Calculated properties

formula & space group & method & result \\
\hline
orthorhombic NbFeNiRh & Pmmm & r2SCAN & magnetic moment 0.46 μB/atom \\
Ba2MgPt2Sn3 & Cm & r2SCAN & bulk modulus 54 GPa \\